Relaxed structures from a DFT study of Re on Al's site in AlN (P63mc)

They can include metastable forms and reference structures, such as a clean host or a free molecule. Learned potentials proposed many of the starting structures, and made any amorphous part.

A periodic cell (Al79N80Re, charge -1, net moment 1 μB), relaxed in HSE06:
160
Lattice="-12.4285 0 0 6.2142 -5.3817 9.9579 -1.5536 13.4542 0" pbc="T T T"
Al -9.335 1.781 0.012
Al -3.092 1.782 0.014
Al -10.88 4.485 0.005
Al -1.55 4.488 0.007
Al -12.43 7.187 0.001
Al -9.326 7.18 0.003
Al -6.213 7.183 0.006
Al -3.102 7.189 0.008
Al -9.332 12.546 0.009
Al -6.204 12.546 0.009
N -10.829 -0.87 1.823
N -1.598 -0.871 1.824
N -1.554 9.812 1.822
N -7.769 -0.911 1.906
N -4.658 -0.91 1.907
N -9.329 1.791 1.908
N -6.213 1.786 1.894
N -3.098 1.793 1.91
N 0 1.801 1.896
N -10.877 4.487 1.903
N -7.766 4.482 1.891
N -4.661 4.482 1.892
N -1.55 4.492 1.904
N -9.322 7.176 1.901
N -6.215 7.177 1.903
N -3.109 7.181 1.905
N 0.005 7.181 1.9
N -10.87 9.861 1.892
N -7.768 9.861 1.899
N -4.665 9.861 1.893
Al -10.897 0.863 2.484
Al -7.774 0.887 2.479
Al -4.652 0.888 2.481
Al -1.531 0.862 2.485
Al -9.323 3.582 2.478
Al -6.213 3.581 2.475
Al -3.104 3.586 2.481
Al -0.001 3.584 2.488
Al -10.88 6.283 2.484
Al -7.768 6.276 2.477
Al -4.657 6.279 2.477
Al -1.552 6.291 2.486
Al -9.326 8.973 2.485
Al -6.21 8.973 2.485
Al -3.088 9.004 2.481
Al -0.018 9.004 2.481
Al -10.915 11.657 2.483
Al -7.767 11.657 2.486
Al -4.62 11.657 2.483
Re -1.552 11.658 2.954
N -9.308 -1.792 4.4
N -6.214 -1.796 4.388
N -3.12 -1.792 4.4
N -7.765 0.895 4.385
N -4.662 0.897 4.388
N -1.563 0.908 4.404
N 1.562 0.907 4.402
N -9.318 3.591 4.379
N -6.214 3.585 4.377
N -3.109 3.593 4.384
N -0.001 3.583 4.39
N -7.767 6.28 4.377
N -4.664 6.273 4.378
N -1.552 6.274 4.389
N 1.556 6.272 4.383
N -9.324 8.971 4.385
N -6.212 8.973 4.386
N -3.111 8.954 4.398
N 0.005 8.953 4.398
N 0.001 -1.797 4.862
Al -7.758 -0.898 4.977
Al -4.67 -0.897 4.977
Al -1.614 -0.863 5.045
Al 1.616 -0.863 5.046
Al -9.313 1.802 4.971
Al -6.215 1.792 4.969
Al -3.114 1.804 4.975
Al 0 1.788 4.985
Al -7.765 4.485 4.961
Al -4.663 4.483 4.965
Al -1.553 4.482 4.975
Al 1.555 4.479 4.968
Al -9.323 7.176 4.964
Al -6.212 7.177 4.962
Al -3.112 7.163 4.973
Al 0.005 7.163 4.976
Al -1.553 9.791 5.047
Al -7.768 9.866 4.97
Al -4.655 9.868 4.981
Al 1.549 9.867 4.981
N -6.214 -3.586 6.867
N -3.103 -3.588 6.882
N 0.001 -3.641 6.941
N 3.104 -3.588 6.882
N -7.761 -0.897 6.881
N -4.667 -0.897 6.882
N -1.596 -0.874 6.941
N 1.597 -0.874 6.941
N -6.214 1.791 6.869
N -3.113 1.801 6.88
N 0.001 1.792 6.889
N 3.114 1.798 6.873
N -7.765 4.482 6.855
N -4.662 4.482 6.861
N -1.554 4.483 6.877
N 1.554 4.479 6.864
N -9.324 7.175 6.858
N -6.21 7.177 6.856
N -3.109 7.165 6.874
N 0.003 7.165 6.875
Al 0.001 -1.797 7.41
Al -7.766 6.279 7.438
Al -6.214 -1.797 7.47
Al -3.124 -1.799 7.492
Al 3.125 -1.799 7.493
Al -7.766 0.898 7.468
Al -4.663 0.898 7.468
Al -1.562 0.912 7.491
Al 1.564 0.913 7.491
Al -6.214 3.586 7.452
Al -3.112 3.593 7.466
Al 0.002 3.59 7.467
Al 3.11 3.59 7.454
Al -4.664 6.273 7.455
Al -1.553 6.277 7.47
Al 1.556 6.271 7.456
Al -6.216 8.969 7.456
Al -3.118 8.951 7.492
Al 0.012 8.951 7.493
Al 3.109 8.968 7.457
N -4.666 -4.481 9.344
N 4.665 -4.482 9.345
N 0.001 -1.798 9.348
N -6.208 3.586 9.34
N 3.103 3.588 9.342
N -7.767 6.278 9.313
N -4.659 6.271 9.343
N 1.552 6.271 9.344
N -1.565 -4.495 9.386
N 1.566 -4.495 9.387
N -6.215 -1.793 9.369
N -3.117 -1.801 9.386
N 3.118 -1.801 9.387
N -4.662 0.898 9.369
N -1.555 0.906 9.385
N 1.557 0.907 9.385
N 4.661 0.9 9.369
N -3.108 3.59 9.365
N 0 3.591 9.366
N -1.554 6.279 9.369
Al 0.001 -3.591 9.945
Al -1.55 -0.903 9.942
Al 1.552 -0.901 9.943
Al 4.661 4.5 9.934
Al -6.228 7.167 9.935
Al 3.121 7.166 9.935
Al -6.215 -3.595 9.954
Al -4.668 4.488 9.952
Al -1.554 4.486 9.957
Al 1.561 4.487 9.952

A periodic cell (Al79N80Re, charge -2, net moment 4 μB), relaxed in HSE06:
160
Lattice="-12.4285 0 0 6.2142 -5.3817 9.9579 -1.5536 13.4542 0" pbc="T T T"
Al -9.339 1.781 0.02
Al -3.086 1.782 0.025
Al -10.874 4.484 0.002
Al -1.55 4.491 0.012
Al -12.429 7.189 0.011
Al -6.215 7.179 0.001
Al -3.103 7.198 0.023
Al -10.882 9.869 0.001
Al -7.767 9.868 0.003
Al -9.332 12.544 0.017
Al -6.198 12.541 0.021
Al -12.432 12.553 0
N -1.746 -0.783 1.712
N -10.746 -0.829 1.824
N -1.546 9.718 1.821
N -7.754 -0.913 1.909
N -4.669 -0.916 1.916
N -9.329 1.803 1.915
N -6.213 1.786 1.893
N -3.102 1.813 1.919
N -0.001 1.817 1.889
N -10.871 4.487 1.901
N -7.764 4.483 1.886
N -4.666 4.485 1.89
N -1.552 4.499 1.908
N -9.319 7.174 1.899
N -6.22 7.174 1.9
N -3.121 7.178 1.917
N 0.016 7.166 1.905
N -10.867 9.859 1.898
N -7.77 9.859 1.903
N -4.678 9.855 1.887
Al -10.91 0.856 2.509
Al -7.779 0.886 2.477
Al -4.647 0.885 2.481
Al -1.527 0.87 2.512
Al -9.319 3.583 2.478
Al -6.213 3.578 2.471
Al -3.108 3.594 2.485
Al -0.001 3.589 2.486
Al -10.873 6.277 2.485
Al -7.767 6.274 2.475
Al -4.661 6.279 2.479
Al -1.556 6.3 2.488
Al -9.326 8.971 2.487
Al -6.211 8.97 2.484
Al -3.088 9.023 2.51
Al -0.015 8.991 2.489
Al -10.901 11.662 2.492
Al -7.765 11.658 2.495
Al -4.62 11.651 2.51
Re -1.744 11.769 2.775
N -9.298 -1.789 4.401
N -6.215 -1.793 4.396
N -3.144 -1.8 4.424
N -7.763 0.897 4.387
N -4.664 0.9 4.392
N -1.569 0.934 4.427
N 1.57 0.912 4.424
N -9.313 3.594 4.38
N -6.215 3.585 4.376
N -3.113 3.599 4.389
N 0.002 3.587 4.389
N -7.767 6.279 4.377
N -4.668 6.271 4.382
N -1.553 6.272 4.392
N 1.56 6.27 4.386
N -3.11 8.945 4.423
N 0.009 8.943 4.397
N -9.324 8.971 4.389
N -6.213 8.968 4.385
N 0.087 -1.847 4.836
Al -1.532 -0.91 4.942
Al -7.759 -0.896 4.981
Al -4.667 -0.894 4.989
Al 1.608 -0.88 5.043
Al -9.311 1.802 4.977
Al -6.215 1.791 4.969
Al -3.116 1.803 4.985
Al 0.002 1.786 4.99
Al -7.764 4.486 4.962
Al -4.665 4.484 4.968
Al -1.553 4.48 4.974
Al 1.557 4.476 4.964
Al -9.321 7.177 4.965
Al -6.212 7.178 4.964
Al -3.112 7.162 4.98
Al 0.004 7.164 4.973
Al -1.541 9.806 5.044
Al -7.764 9.87 4.967
Al -4.653 9.868 4.988
Al 1.539 9.874 4.977
N -6.209 -3.582 6.86
N -3.104 -3.594 6.888
N 3.101 -3.585 6.877
N -7.757 -0.894 6.887
N -4.668 -0.891 6.892
N -1.583 -0.881 6.9
N -6.215 1.792 6.871
N -3.117 1.804 6.889
N 0.005 1.794 6.894
N 3.122 1.803 6.879
N -7.763 4.484 6.855
N -4.662 4.48 6.863
N -1.553 4.482 6.878
N 1.554 4.473 6.857
N -9.322 7.175 6.86
N -6.21 7.177 6.858
N -3.11 7.157 6.881
N 0.001 7.163 6.87
N 0.002 -3.657 6.954
N 1.61 -0.866 6.952
Al 0.006 -1.8 7.373
Al -7.761 6.277 7.444
Al 1.55 6.265 7.44
Al 3.11 8.98 7.44
Al -6.211 -1.794 7.472
Al -3.107 -1.793 7.47
Al 3.125 -1.796 7.496
Al -7.765 0.9 7.475
Al -4.664 0.9 7.474
Al -1.559 0.895 7.466
Al 1.569 0.914 7.492
Al -6.213 3.586 7.456
Al -3.111 3.592 7.47
Al 0.001 3.587 7.468
Al 3.112 3.592 7.458
Al -4.664 6.27 7.461
Al -1.552 6.276 7.473
Al -3.118 8.947 7.495
Al 0.013 8.948 7.496
Al -6.215 8.97 7.46
N -4.67 -4.48 9.344
N 4.669 -4.461 9.315
N 0.004 -1.8 9.337
N -6.203 3.585 9.339
N 3.101 3.592 9.341
N -7.764 6.277 9.32
N -4.657 6.266 9.343
N 1.537 6.259 9.315
N -1.568 -4.498 9.392
N 1.573 -4.499 9.392
N -6.214 -1.787 9.37
N -3.113 -1.802 9.376
N 3.121 -1.8 9.39
N -4.662 0.899 9.373
N -1.554 0.901 9.373
N 1.559 0.912 9.388
N 4.66 0.905 9.377
N -3.106 3.59 9.369
N -0.004 3.589 9.365
N -1.552 6.278 9.372
Al 0.003 -3.592 9.94
Al -1.546 -0.908 9.932
Al 1.551 -0.901 9.937
Al 3.096 7.182 9.87
Al -6.215 -3.592 9.954
Al -3.107 1.796 9.956
Al 1.558 4.487 9.953
Al 4.664 4.491 9.956
